Formula	Functional	Remark	Adsorption energy of the last O atoms [eV]	Mean O adsorption energy [eV]
oxygen on Ni(111), after 3 L of O2 at 350 K	BEEF-vdW (VASP)	-	-2.17	-2.19
O adsorbed on monolayer Rh on Pt(111) after exposure to 30 L of O2 at 200 K	r²SCAN (VASP)	-	-1.77	-2.28
O-covered Zr(0001) prepared by dosing 30 L of O2 at 400 K	the mean of r²SCAN and BEEF-vdW	a bulk oxide is more stable	-4.82	-5.74
O-covered Nb(110) prepared by dosing 100 L of O2 at 350 K	PET-MAD (a learned potential)	-	-4.93	-5.50
O-covered Os(0001) prepared by dosing 30 L of O2 at 200 K	BEEF-vdW (VASP)	-	-1.43	-1.97
oxygen on a monolayer of Rh on Ir(111), after 30 L of O2 at 200 K	r²SCAN (VASP)	-	-1.69	-1.91
O adsorbed on monolayer Pt on Ir(111) after exposure to 3 L of O2 at 400 K	the mean of r²SCAN and BEEF-vdW	-	-0.64	-0.57
oxygen adlayer formed by 1000 langmuirs of O2 at 250 K on Pt(111) strained by +2%	the mean of r²SCAN and BEEF-vdW	-	-1.24	-1.24
O-covered Ti(0001) prepared by dosing 37 L of O2 at 400 K	r²SCAN (VASP)	-	-6.09	-6.20
O-covered Ir(111) prepared by dosing 1 L of O2 at 450 K	BEEF-vdW (VASP)	-	-1.48	-1.49
O adsorbed on monolayer Ru on Pt(111) after exposure to 260 L of O2 at 200 K	r²SCAN (VASP)	-	-2.17	-2.69
O-covered V(110) prepared by dosing 1000 L of O2 at 250 K	PET-MAD (a learned potential)	-	-3.83	-5.56
O adsorbed on monolayer Mo on W(110) after exposure to 3 L of O2 at 300 K	BEEF-vdW (VASP)	-	-3.48	-3.90
O adsorbed on monolayer Pd on Pt(111) after exposure to 1 L of O2 at 700 K	BEEF-vdW (VASP)	-	-1.06	-1.06
O-covered Pd(111) prepared by dosing 10 L of O2 at 450 K	BEEF-vdW (VASP)	-	-1.22	-1.24
O-covered Co(0001) prepared by dosing 30 L of O2 at 400 K	BEEF-vdW (VASP)	-	-2.04	-2.31
O-covered Mo(110) prepared by dosing 114 L of O2 at 400 K	r²SCAN (VASP, runs: 128)	-	-3.38	-4.07
oxygen adlayer formed by 14 langmuirs of O2 at 400 K on Ru(0001) strained by +2%	BEEF-vdW (VASP)	-	-1.86	-2.32
O-covered Rh(111) prepared by dosing 100 L of O2 at 300 K	the mean of r²SCAN and BEEF-vdW	-	-1.39	-1.72
O adsorbed on monolayer Pd on Au(111) after exposure to 100 L of O2 at 300 K	the mean of r²SCAN and BEEF-vdW	-	-1.25	-1.33